We ran PBEsol on HSE06 geometries on a nearest-neighbor Ca_Al–Hf_Al pair in wurtzite AlN (P63mc) (charge -1, spin 1/2, about C1 symmetry, nucleus: Al with 4 N at 1.87 to 1.90 Å, 5.33 Å from the atom with the most spin) and found that its ²⁷Al CQ is 2.06 MHz and its Voronoi spin population of the atom is 0.010 electrons.